Simulation summary

Formula; Case; Theory; Remark; log10 of the net rate per site in s⁻¹ at 150 °C, for this reaction in the absence of competing ones; log10 of the net rate per site in s⁻¹ at 250 °C, for this reaction in the absence of competing ones; log10 of the net rate per site in s⁻¹ at 350 °C, for this reaction in the absence of competing ones
amorphous SiO2 with 4.1 OH per nm²; "reaction O-H* + Hf(NMe2)4 → O-Hf(NMe2)3* + HNMe2 (Hf(NMe2)4 = tetrakis(dimethylamido)hafnium) at a full inhibitor layer of pivalic acid (bound by tBuCOOH + OH* → C5H9O2* + H2O; 2.8 per nm²), less one molecule per cell,, 1.45 nm² cell, gas at 10 Pa"; transition-state theory on ωB97M-V//r2SCAN+rVV10; "not checked against measurements; from a constrained structure, not a true saddle; one patch of a glass that a learned potential made; the slab has a lower form; the true top may be higher; with estimated vibrations"; 3.0; 1.4; 0.3